Computed values

Compound & Space group & Method & Remark & Result \\
\hline
TiV3O8 & Cc & r2SCAN+U and HSE06 & signs depend on the cell's orientation & e$_{31}$ 0.16 C m⁻²; e$_{32}$ -0.24 C m⁻²; e$_{33}$ 0.36 C m⁻²; e$_{35}$ -0.17 C m⁻² \\
monoclinic magnesium hexafluoroantimonate & C2, No. 5 & r2SCAN+rVV10 and r2SCAN & signs depend on the cell's orientation & e$_{34}$ -0.01 C m⁻²; e$_{36}$ 0.01 C m⁻² \\
triclinic CaY$_{2}$MoO$_{6}$ & P1, No. 1 & r2SCAN+U and HSE06 & signs depend on the cell's orientation & e$_{31}$ -0.46 C m⁻²; e$_{32}$ -0.19 C m⁻²; e$_{33}$ -0.88 C m⁻²; e$_{34}$ 0.02 C m⁻²; e$_{35}$ 0.17 C m⁻²; e$_{36}$ -0.02 C m⁻² \\
Y2(CO3)3 & I213 & r2SCAN & signs depend on the cell's orientation & e$_{14}$ -0.10 C m⁻² \\
tetragonal CaFeO$_{2}$ & P-42$_{1}$m, No. 113 & r2SCAN+U and HSE06 & signs depend on the cell's orientation & e$_{14}$ 0.57 C m⁻²; e$_{36}$ 0.45 C m⁻² \\
monoclinic SrCaMgSi$_{2}$O$_{7}$ & P2$_{1}$, No. 4 & r2SCAN & signs depend on the cell's orientation & e$_{34}$ -0.09 C m⁻²; e$_{36}$ 0.19 C m⁻² \\
cubic Co$_{5}$FeS$_{8}$ & F-43m, No. 216 & r2SCAN+U and HSE06 & signs depend on the cell's orientation & e$_{14}$ 0.23 C m⁻² \\
MoTeSe & R3m & r2SCAN+rVV10 and r2SCAN & signs depend on the cell's orientation & e$_{15}$ 0.11 C m⁻²; e$_{22}$ -0.60 C m⁻²; e$_{31}$ 0.05 C m⁻²; e$_{33}$ 0.45 C m⁻² \\
NaTlF4 & P3121 & r2SCAN & signs depend on the cell's orientation & e$_{11}$ -0.03 C m⁻²; e$_{14}$ 0.00 C m⁻² \\
cubic ordered Mg$_{0.25}$Zn$_{0.75}$S & P-43m, No. 215 & r2SCAN & signs depend on the cell's orientation & e$_{14}$ 0.18 C m⁻² \\
orthorhombic Cr$_{2}$ZrO$_{8}$ & Pmn2$_{1}$, No. 31 & r2SCAN & signs depend on the cell's orientation & e$_{15}$ 0.03 C m⁻²; e$_{24}$ -0.25 C m⁻²; e$_{31}$ 0.13 C m⁻²; e$_{32}$ 0.04 C m⁻²; e$_{33}$ 0.13 C m⁻² \\
monoclinic Na$_{4}$FeO$_{3}$ & Cc, No. 9 & r2SCAN+U and HSE06 & signs depend on the cell's orientation & e$_{31}$ 0.00 C m⁻²; e$_{32}$ 0.10 C m⁻²; e$_{33}$ 0.19 C m⁻²; e$_{35}$ -0.15 C m⁻² \\
monoclinic C$_{3}$H$_{9}$Cl$_{3}$GaOP & Cc, No. 9 & r2SCAN+rVV10 and r2SCAN & signs depend on the cell's orientation & e$_{11}$ 0.15 C m⁻²; e$_{12}$ 0.03 C m⁻²; e$_{13}$ 0.00 C m⁻²; e$_{15}$ -0.02 C m⁻²; e$_{24}$ -0.07 C m⁻²; e$_{26}$ 0.03 C m⁻² \\
monoclinic SrCrSeO$_{6}$ & C2, No. 5 & r2SCAN and HSE06 & signs depend on the cell's orientation & e$_{34}$ 0.08 C m⁻²; e$_{36}$ 0.05 C m⁻² \\
Hg2BeTe3 & Cmc21 & r2SCAN+rVV10 and r2SCAN & signs depend on the cell's orientation & e$_{15}$ -0.13 C m⁻²; e$_{24}$ -0.14 C m⁻²; e$_{31}$ -0.05 C m⁻²; e$_{32}$ -0.10 C m⁻²; e$_{33}$ 0.02 C m⁻² \\
orthorhombic Mn$_{2}$(PO$_{4}$)Cl & Pna2$_{1}$, No. 33 & r2SCAN+U and HSE06 & signs depend on the cell's orientation & e$_{15}$ -0.21 C m⁻²; e$_{24}$ -0.42 C m⁻²; e$_{31}$ -0.44 C m⁻²; e$_{32}$ -0.31 C m⁻²; e$_{33}$ 0.32 C m⁻² \\
quartz-type boron orthophosphate & - & r2SCAN & signs depend on the cell's orientation & e$_{11}$ 0.14 C m⁻²; e$_{14}$ 0.03 C m⁻² \\
AgZn3(CO3)4 & C2 & r2SCAN and HSE06 & signs depend on the cell's orientation & e$_{34}$ 0.19 C m⁻²; e$_{36}$ -0.13 C m⁻² \\
NbIrSn & F-43m & r2SCAN & signs depend on the cell's orientation & e$_{14}$ -1.00 C m⁻² \\
monoclinic InAlTe$_{3}$ & Cc, No. 9 & r2SCAN+rVV10 and r2SCAN & signs depend on the cell's orientation & e$_{31}$ 0.09 C m⁻²; e$_{32}$ 0.15 C m⁻²; e$_{33}$ -0.07 C m⁻²; e$_{35}$ -0.01 C m⁻² \\
tetragonal ZnGaAlSe$_{4}$ & I-4, No. 82 & r2SCAN & signs depend on the cell's orientation & e$_{14}$ 0.07 C m⁻²; e$_{15}$ 0.01 C m⁻²; e$_{31}$ 0.01 C m⁻²; e$_{36}$ 0.09 C m⁻² \\
monoclinic Ag$_{2}$Al$_{2}$TeSe$_{3}$ & C2, No. 5 & r2SCAN+rVV10 and r2SCAN & signs depend on the cell's orientation & e$_{14}$ 0.03 C m⁻²; e$_{16}$ 0.16 C m⁻²; e$_{21}$ 0.29 C m⁻²; e$_{22}$ 0.04 C m⁻²; e$_{23}$ -0.19 C m⁻²; e$_{25}$ -0.14 C m⁻² \\
monoclinic MgCd$_{2}$O$_{3}$ & Cc, No. 9 & r2SCAN & signs depend on the cell's orientation & e$_{31}$ -0.45 C m⁻²; e$_{32}$ -0.50 C m⁻²; e$_{33}$ 1.03 C m⁻²; e$_{35}$ 0.04 C m⁻² \\
CaLaAl3O7 & P21 & r2SCAN & signs depend on the cell's orientation & e$_{34}$ -0.02 C m⁻²; e$_{36}$ -0.78 C m⁻² \\
Y4MnOS6 & P63mc & r2SCAN and HSE06 & signs depend on the cell's orientation & e$_{15}$ -0.66 C m⁻²; e$_{31}$ -0.05 C m⁻²; e$_{33}$ -0.23 C m⁻² \\
monoclinic selenium disulphide & C2, No. 5 & r2SCAN+rVV10 and r2SCAN & signs depend on the cell's orientation & e$_{34}$ 0.12 C m⁻²; e$_{36}$ 0.00 C m⁻² \\
triclinic MgNb$_{4}$O$_{10}$ & P1, No. 1 & r2SCAN & signs depend on the cell's orientation & e$_{21}$ -0.28 C m⁻²; e$_{22}$ -0.39 C m⁻²; e$_{23}$ -0.66 C m⁻²; e$_{24}$ 0.22 C m⁻²; e$_{25}$ -0.09 C m⁻²; e$_{26}$ -0.01 C m⁻² \\
orthorhombic ordered Mg$_{0.25}$Hg$_{0.75}$Te & Pmn2$_{1}$, No. 31 & r2SCAN+rVV10 and r2SCAN & signs depend on the cell's orientation & e$_{15}$ -0.08 C m⁻²; e$_{24}$ -0.08 C m⁻²; e$_{31}$ -0.12 C m⁻²; e$_{32}$ -0.12 C m⁻²; e$_{33}$ 0.07 C m⁻² \\
gamma-eucryptite (LiAlSiO$_{4}$) & - & r2SCAN & signs depend on the cell's orientation & e$_{11}$ -0.12 C m⁻²; e$_{12}$ 0.08 C m⁻²; e$_{13}$ 0.06 C m⁻²; e$_{15}$ -0.07 C m⁻²; e$_{24}$ -0.11 C m⁻²; e$_{26}$ 0.16 C m⁻² \\
IrSi3P2 & P1 & r2SCAN & signs depend on the cell's orientation & e$_{21}$ 0.13 C m⁻²; e$_{22}$ 0.01 C m⁻²; e$_{23}$ 0.05 C m⁻²; e$_{24}$ 0.02 C m⁻²; e$_{25}$ -0.02 C m⁻²; e$_{26}$ -0.04 C m⁻² \\
triclinic ZnGa$_{2}$SeS$_{3}$ & P1, No. 1 & r2SCAN & signs depend on the cell's orientation & e$_{31}$ -0.01 C m⁻²; e$_{32}$ -0.01 C m⁻²; e$_{33}$ -0.01 C m⁻²; e$_{34}$ 0.01 C m⁻²; e$_{35}$ 0.03 C m⁻²; e$_{36}$ -0.13 C m⁻² \\
Be2GeSiAs4 & I-4 & r2SCAN & signs depend on the cell's orientation & e$_{14}$ -0.16 C m⁻²; e$_{15}$ 0.00 C m⁻²; e$_{31}$ -0.02 C m⁻²; e$_{36}$ -0.15 C m⁻² \\